DFT results

compound  symmetry  system  method  remark  enthalpy of formation [eV per atom]
Sn1 Te4 Y2  P-1  atomic ordering with P-1 symmetry  HSE06  -  -1.25
C14H12N2S4  P-1  -  HSE06+D3(BJ)  doubtful: it includes the strain energy of another functional's geometry  0.02
Co4 Fe1 Mn3  I4/mmm  -  PBEsol  doubtful  -0.07
Ge1 Mg1 Rb2 S4  I-42m  -  PBEsol+D3  -  -1.18